Relaxed structures from a DFT study of the gas-phase abstraction Cu(hfac)(vtms) + OH → Cu(Si(CH2)(CH3)2(CHCH2))(hfac) + H2O; hfac: hexafluoroacetylacetonate, vtms: vinyltrimethylsilane, SiC5H12

They can include metastable forms and fragments. Learned potentials proposed many of the starting structures.

The reactants' complex (10 C, 1 Cu, 6 F, 14 H, 3 O and 1 Si atoms, doublet), relaxed in ωB97X-D3(BJ):
35
pbc="F F F"
Cu 1.196 -0.002 0.498
C 0.393 -1.247 2.413
H 0.58 -0.563 3.25
H 1.073 -2.098 2.304
C -0.656 -1.071 1.574
H -1.294 -0.197 1.77
Si -1.207 -2.236 0.188
C -0.246 -3.826 0.261
H 0.828 -3.614 0.149
H -0.559 -4.501 -0.552
H -0.412 -4.35 1.216
C -0.999 -1.352 -1.45
H -1.52 -1.905 -2.248
H -1.43 -0.338 -1.417
H 0.062 -1.273 -1.73
C -3.031 -2.531 0.496
H -3.601 -1.588 0.471
H -3.45 -3.196 -0.277
H -3.201 -3.005 1.476
O 1.779 0.954 -1.144
C 1.552 2.158 -1.404
C 0.889 3.104 -0.604
H 0.767 4.121 -0.966
C 0.393 2.757 0.654
O 0.438 1.636 1.228
C -0.321 3.834 1.503
F -1.579 3.444 1.768
F -0.379 5.025 0.888
F 0.319 4.001 2.669
C 2.084 2.596 -2.79
F 1.478 1.886 -3.754
F 3.404 2.373 -2.868
F 1.868 3.898 -3.038
O 2.115 -1.52 0.121
H 2.667 -1.371 -0.656
